At the r2SCAN+rVV10 level, W(NtBu)2(NMe2)2 adsorbed on bare Cu(111) (not dissociated, surface concentration 0.67E14 cm-2) shows a d_min(N_ads-Cu_surf) of 2.10 Å, a largest W-N bond length change upon adsorption of 0.094 Å, a largest C-N bond length change upon adsorption of 0.032 Å and a largest C-H bond length change upon adsorption of 0.012 Å.

At the r2SCAN+rVV10 level, trimethyl(pyrrolidino)silane adsorbed on bare Cu2O(111) (not dissociated, surface concentration 0.81E14 cm-2) shows a d_min(N_ads-Cu_surf) of 1.99 Å, a largest Si-N bond length change upon adsorption of 0.102 Å and a largest C-N bond length change upon adsorption of 0.058 Å.